Calculated properties

Formula & Space group & Method & Result \\
\hline
Ba2 O3 Zn1 & C2/c, #15 & r²SCAN & valence band edge slope dE_v/dT at 300 K with fixed lattice parameters 0.37 meV/K; shift of the valence band top due to zero-point vibrations in a fixed cell 265 meV; VB edge energy shift ΔEv at 300 K excluding lattice expansion 328 meV \\
B1 Cr1 F5 & C2/c, #15 & r2SCAN+U & volume per atom 13.7 Å3/atom \\